Formula  Space group  System  Method  Remark  Result  lab value
monoclinic Ru₃NiSi₄  Pm, #6  -2.4% biaxial strain in the (100) plane  PBEsol  -  V/N 12.6 Å³ per atom  -
trigonal BaGaGeH  P3m1, #156  -  WC  without LO-TO splitting  highest-frequency Γ mode without LO–TO splitting 1141 1/cm  -
tetragonal PdIn₂Sn₂  I4mm, #107  -  optB88-vdW  -  density of states within about 0.2 eV of the Fermi energy 0.482 states/eV per atom  -
stannite Cu2HgSnSe4  I-42m  -  SevenNet-0 (machine-learned potential)  -  ΔE_f -0.29 eV per atom  -
orthorhombic InAuO  Cmme, #67  -  PBEsol  -  density of states within about 0.4 eV of the Fermi energy 0.137 states/eV per atom  -
19H-silicon carbide  -  -  GFN1-xTB (tight binding)  -  average electron effective mass 0.61 mₑ  SiC (α, wurtzite, P63mc): electron mass = 0.6 m_e
cuprite (cuprous oxide)  -  +2.4% biaxial strain in the (001) plane  PBEsol  -  strain-induced change in total energy 1.658 meV/atom; half-trace of the in-plane stress tensor (compression negative) 0.980 GPa  -
rhombohedral CuIn  R-3m, #166  at 10 GPa  PBEsol  -  density of states within about 0.2 eV of the Fermi energy 0.337 states/eV per atom; Fermi-surface average of v_F 11.76 10⁵ m/s  -
Fe2CoNi  P2/m  -  r²SCAN  -  density of states within about 0.2 eV of the Fermi energy 0.712 states/eV per atom; Fermi-surface average of v_F 3.651 10⁵ m/s; spin polarization around the Fermi energy -61.87 %; largest atomic spin magnetic moment 2.863 μB  -
orthorhombic Na₄Fe₃ZnAs₄  Pmm2, #25  +1% uniaxial strain along [100]  TPSS  -  density of states within about 0.4 eV of the Fermi energy 0.541 states/eV per atom; spin polarization around the Fermi energy -26.17 %; largest atomic spin magnetic moment 2.628 μB  -
orthorhombic Ge₂SSe  Amm2, #38  -  r²SCAN+rVV10  doubtful: it includes the strain energy of another functional's geometry  ΔE_f -0.18 eV per atom  -
rhombohedral CSi₁₃  R3, #146  -  r²SCAN  -  average electron effective mass 0.27 mₑ  -